Formula; Symmetry; System; Functional; Remark; Result; observed
CsCl-type LiHg; -; neutral lithium vacancy, supercell of 32 atoms; SCAN; -; density of states within about 0.4 eV of the Fermi level 0.302 states/eV per atom; -
rucklidgeite (PbBi2Te4); R-3m; sheet, 2 layers; HSE; -; electron affinity 4.3 eV; -
Sn4S7Se; Pm; Bi substituting for Sn (site 4 of 4), 1 in 8; revPBE+D3(BJ); doubtful: it includes the strain energy of another functional's geometry; substitution energy 1.3 eV; -
NbW3Se8; P-6m2; iodine incorporated on the selenium sublattice (site 2 of 4), 1-in-24 replacement; r2SCAN+rVV10; -; "lattice constant a 3.346 Å; lattice constant c 26.23 Å; mean distance from the doped site to its 3 nearest neighbours 2.804 Å; change in volume per atom 0.805 %"; -
MnFePtCo; P4mm; (110) surface, 8.2 Å film; GGA-PBE; -; work function 4.7 eV; -
NiBr2; R-3m; -; rVV10; -; formation energy -0.7 eV/atom; formation enthalpy = -212.2 kJ/mol (298 K)
δ1-MoN (11-20) surface; -; 4.3 Å thick layer; GGA-PBEsol; -; density of states within about 0.2 eV of the Fermi level 0.733 states/eV per atom; -
WTe2; -; atomically thin sheet; GGA-PBEsol; -; "lattice constant a 3.437 Å; lattice constant b 6.247 Å; height between the outermost atoms 4.167 Å"; -